DFT results

formula & symmetry & experimental value & theory & remark & result \\
\hline
TiO1.22N0.52 on a 4H-SiC substrate & - & - & dielectric-dependent PBE0 & a learned potential made the glass & calculated insulator band gap 3.08 eV \\
NiB(111) deposited on AlN(10-10) & - & - & r2SCAN+rVV10 & this method failed a lab check: work of separation & work of separation W_sep 2.37 J/m² \\
interface of InAs with In0.25Al0.75As0.375Sb0.625 grown on InP(001) & - & - & HSE06+SOC & - & CBO (In0.25Al0.75As0.375Sb0.625 relative to InAs) 1.16 eV; VBO (InAs relative to In0.25Al0.75As0.375Sb0.625) -0.211 eV; calculated energy gap of InAs 0.319 eV; calculated energy gap of In0.25Al0.75As0.375Sb0.625 1.27 eV \\
CaSnF6(01-12) deposited on 6H SiC(0001)A, lattice match 2 & - & - & r2SCAN+rVV10 & - & work of separation W_sep 1.47 J/m²; shortest film–substrate distance 1.64 Å; dipole-induced potential shift at the interface 1.15 eV \\
P4/nmm BiOBr(001) on P-3m1 Sm2O2Se(01-11) & - & - & r2SCAN+rVV10 & - & work of separation W_sep 0.380 J/m²; shortest film–substrate distance 3.22 Å; dipole-induced potential shift at the interface -0.170 eV \\
MgS(100) deposited on MgSc2S4(100), lattice match 2 & - & - & r2SCAN+rVV10 & - & work of separation W_sep 0.414 J/m²; shortest film–substrate distance 2.51 Å; dipole-induced potential shift at the interface -1.11 eV \\
InP(110) covered by KZnF3(110) & - & - & r2SCAN+rVV10 with HSE06 band edges & - & VBO (KZnF3 relative to InP) -3.23 eV; CBO (KZnF3 relative to InP) 1.76 eV \\
SrSe(100) deposited on PtS(101) & - & - & r2SCAN+rVV10 & - & work of separation W_sep 0.740 J/m²; shortest film–substrate distance 2.52 Å; dipole-induced potential shift at the interface -1.88 eV \\
Fm-3m NaI(110) on Pmn21 Cu3PSe4(010), fit 2 & - & - & r2SCAN+rVV10 with HSE06 band edges & - & VBO (NaI relative to Cu3PSe4) -1.59 eV; CBO (NaI relative to Cu3PSe4) 1.81 eV \\
BaZrO3(110) covered by FeCo(110), lattice match 2 & - & - & r2SCAN+rVV10 with HSE06 band edges & this method failed a lab check: a barrier's change between two metals on one substrate & electron barrier height 0.413 eV; hole barrier height 4.27 eV \\
Re contact on In2AsP(110) & - & - & r2SCAN with HSE06 band edges & this method failed a lab check: a barrier's change between two contacts on one III–V crystal; this method failed a lab check: a barrier's change between two nitrides or other such compounds on Si or Ge & electron barrier height -0.169 eV; hole barrier height 0.920 eV \\
ZnCl2(110) deposited on SrMg2As2(0001), lattice match 2 & - & - & r2SCAN+rVV10 & - & work of separation W_sep 0.707 J/m²; shortest film–substrate distance 2.36 Å; dipole-induced potential shift at the interface 1.45 eV \\
interface of In0.25Ga0.75As0.1875Sb0.8125 with In0.1875Al0.8125As0.1875Sb0.8125 grown on GaSb(001) & - & - & HSE06+SOC & - & CBO (In0.1875Al0.8125As0.1875Sb0.8125 relative to In0.25Ga0.75As0.1875Sb0.8125) 0.755 eV; VBO (In0.25Ga0.75As0.1875Sb0.8125 relative to In0.1875Al0.8125As0.1875Sb0.8125) 0.367 eV; calculated energy gap of In0.25Ga0.75As0.1875Sb0.8125 0.335 eV; calculated energy gap of In0.1875Al0.8125As0.1875Sb0.8125 1.46 eV \\
hexagonal WN & P-6m2, #187 & formation enthalpy = -24.5 kJ/mol (δ, WC-type, 298 K) & DFT-r2SCAN & - & formation energy from the elements -0.15 eV/atom \\
MgO(100) deposited on YN(100) & - & - & r2SCAN+rVV10 & - & work of separation W_sep 0.610 J/m²; shortest film–substrate distance 2.47 Å; dipole-induced potential shift at the interface -0.195 eV \\
AlSb(110) covered by ZnTe(110) & - & - & r2SCAN+rVV10 with HSE06 band edges & - & VBO (ZnTe relative to AlSb) -0.378 eV; CBO (ZnTe relative to AlSb) 0.102 eV \\